Q: What does GAM give for the neutral V_Ga defect in Fe2NiGa (space group P4/mmm) (32-atom cell, from the pure elements) (remark: doubtful: it includes the strain energy of another functional's geometry)?
A: The formation energy is 3.4 eV.

Q: What does SCAN give for a neutral Ge-on-Si antisite (site 3 of 6) in Si8CGe7 (space group Cm) (32-atom cell, from the pure elements) (remark: doubtful: it includes the strain energy of another functional's geometry)?
A: The formation energy is 0.1 eV.

Q: What does DFT-LDA give for a neutral In vacancy in YInSe3 (space group P3m1) (35-atom cell, from the pure elements) (remark: doubtful: it includes the strain energy of another functional's geometry)?
A: The formation energy is 3.7 eV.

Q: What does vdW-DF2 give for the neutral V_Ag defect in Ag2Cu3 (space group P42/m) (30-atom cell, Ag-rich) (remark: doubtful: it includes the strain energy of another functional's geometry)?
A: The formation energy is -0.4 eV.

Q: What does AM05 give for the neutral V_As defect (site 2 of 2) in ordered NbAs0.5P0.5 (space group C2) (36-atom cell, from the pure elements) (remark: doubtful: it includes the strain energy of another functional's geometry)?
A: The formation energy is 4.0 eV.

Task: estimate the LAK result for the neutral V_Au defect in MgYAu2 (space group P4/mmm) (32-atom cell, from the pure elements) (remark: doubtful: it includes the strain energy of another functional's geometry).
Answer: formation energy 1.4 eV

Task: estimate the PET-MAD-S 1.6 (machine-learned potential) result for a neutral Cu vacancy (site 3 of 3) in PtCu3 (space group C2/m) (32-atom cell, Cu-rich).
Answer: formation energy 1.4 eV

Task: estimate the DFT (PBEsol) result for the neutral V_S defect (site 2 of 6) in CdZn5S6 (space group Cm) (24-atom cell, from the pure elements).
Answer: formation energy 3.2 eV

Task: estimate the r2SCAN meta-GGA result for the neutral F_i defect in c-BN (54-atom cell, B-rich).
Answer: formation energy 10.0 eV

Task: estimate the DFT-LDA result for the neutral V_Ga defect in Ga2BAs3 (space group I-4m2) (54-atom cell, from the pure elements) (remark: doubtful: it includes the strain energy of another functional's geometry).
Answer: formation energy 2.2 eV

Task: estimate the PET-MAD-S 1.6 (machine-learned potential) result for the neutral As_Sb defect (site 2 of 5) in In6AsSb5 (space group P4mm) (24-atom cell, from the pure elements).
Answer: formation energy 0.0 eV

Q: What does SevenNet-l3i5 (machine-learned potential) give for the neutral N_i defect in CaAuCu4 (space group F-43m) (24-atom cell, from the pure elements)?
A: The formation energy is 1.3 eV.

Q: What does r²SCAN+SOC give for the neutral Au_i defect in Au5Ag7 (space group Pmm2) (36-atom cell, Ag-rich) (remark: doubtful: it includes the strain energy of another functional's geometry)?
A: The formation energy is 3.4 eV.

Task: estimate the rVV10 result for the neutral V_Sr defect in SrMg2Ag9 (space group R-3m) (48-atom cell, from the pure elements) (remark: doubtful: it includes the strain energy of another functional's geometry).
Answer: formation energy 2.4 eV

Task: estimate the MACE-MPA-0 (machine-learned potential) result for a neutral Pd vacancy (4-fold site) in Y2IrPd3Ga4 (space group P-4m2) (30-atom cell, from the pure elements).
Answer: formation energy 1.1 eV

Q: What does r2SCAN meta-GGA give for the neutral O_i defect in Ca2Au3Ga4Al (space group P-4m2) (30-atom cell, from the pure elements)?
A: The formation energy is -3.3 eV.